DFT results

a TiH<sub>2</sub> contact on 3C-SiC (001) was studied in r2SCAN with HSE06 band edges (remark: this method failed its lab check), where its electron barrier height equals 0.22 eV and its hole barrier height equals 2.00 eV.
Within r2SCAN+rVV10 with HSE06 band edges, the A15 Nb<sub>3</sub>Te (110)/tetragonal Si<sub>3</sub>Ge (112) [diamond structure (110)] interface (remark: this method failed a lab check: a barrier's change between two metals on one substrate) is found to have an electron barrier height of 0.71 eV and a hole barrier height of 0.12 eV.
Within r2SCAN with HSE06 band edges, a Ti<sub>3</sub>SiC<sub>2</sub> contact on diamond (110) (remark: this method failed its lab check) is found to have an electron barrier height of 4.53 eV and a hole barrier height of 0.77 eV.
Within r2SCAN with HSE06 band edges, a TaIr contact on InGaP<sub>2</sub> (001) (remark: this method failed its lab check) is found to have an electron barrier height of 0.64 eV and a hole barrier height of 1.09 eV.
Within r2SCAN+rVV10 with HSE06 band edges, the α-MoGe<sub>2</sub> (001)/tetragonal Ca<sub>4</sub>Sb<sub>2</sub>O (001) interface (remark: this method failed a lab check: a barrier's change between two metals on one substrate) is found to have an electron barrier height of 1.04 eV and a hole barrier height of 0.33 eV.
Ni2Ga3 on Si(111) was studied in r2SCAN with HSE06 band edges (remark: this method failed its lab check), where its electron barrier height equals 0.55 eV and its hole barrier height equals 0.57 eV.
a La<sub>3</sub>In contact on 3C-SiC (001) was studied in r2SCAN with HSE06 band edges (remark: this method failed its lab check), where its electron barrier height equals 0.43 eV and its hole barrier height equals 1.79 eV.
an AuZn contact on 4H-SiC (000-1) was studied in r2SCAN with HSE06 band edges (remark: this method failed its lab check), where its electron barrier height equals 2.70 eV and its hole barrier height equals 0.44 eV.
Within hybrid DFT (HSE06), interstitial Cl at the ScSi(010)/Si(001) interface (at a coverage of 1.69 × 10¹⁴ atoms cm⁻²) (remark: another sort of site lies lower; the Fermi level reaches a band edge; a lone dopant may differ; an idealized interface; the same calculation in r2SCAN failed its lab check) is found to have an n-type Schottky barrier height of 0.00 eV and a SBH for holes of 1.15 eV.
Within r2SCAN with HSE06 band edges, a NbGe<sub>2</sub> contact on In<sub>2</sub>AsP (001) (remark: this method failed a lab check: a barrier's change between two contacts on one III–V crystal; this method failed a lab check: a barrier's change between two nitrides or other such compounds on Si or Ge) is found to have an electron barrier height of 0.03 eV and a hole barrier height of 0.72 eV.
a NiSi<sub>2</sub> contact on Si (001), with As segregated at the interface was studied in r2SCAN with HSE06 band edges (remark: this method failed its lab check), where its electron barrier height equals -0.07 eV and its hole barrier height equals 1.19 eV.
LaOs2 on 3C-SiC(110) was studied in r2SCAN with HSE06 band edges (remark: this method failed its lab check), where its electron barrier height equals 0.42 eV and its hole barrier height equals 1.80 eV.